DFT results

| Crystal | Symmetry | System | Theory | Remark | Computed electronic band gap [eV] |
|---|---|---|---|---|---|
| VWMoPd | P4/nmm | - | HISS | - | 0.00 |
| PtCu6 | R-3 | - | rMS-RPBEl | - | 0.00 |
| Rb₂PdSSe | C2/m | C2/m configuration, 50% heteroatomic pairs | HSE06 | - | 2.08 |
| FrAgSnCl2F4 | C2 | +1.6% biaxial strain in the (001) plane, other dimensions held | PBEsol | - | 2.39 |
| CH₇P₇Se₄ | Pc | - | LDA | - | 0.83 |
| Mn3FeCo2Ni6 | Pmm2 | +2% biaxial strain in the (001) plane | r2SCAN | doubtful: it relaxed to a cell whose proportions differ from the given one's by over 8% | 0.00 |
| Na₂SrBe₂F₈ | R3̄m | strained +3.6% in shear between [112̄0] and [11̄00] | r2SCAN | - | 8.27 |
| BaSr₂CaMg₄Co₄Ge₈ | I4/mmm | - | HSEsol | - | 0.00 |
| Zr₂Te | P6₃/mmc | in the unit cell of Ti₂Te | HSE03 | - | 0.00 |
| magnesium orthostannate (Mg₂SnO₄) | C2/m | - | r2SCAN | - | 3.22 |
| α-TeVO₄ | - | biaxially strained by +1% in the (100) plane | PBEsol | - | 0.16 |
| NaAg₃HfTe₄ | P4̄3m | +0.8% strain applied along the [001] axis | rev-vdW-DF2 | - | 1.39 |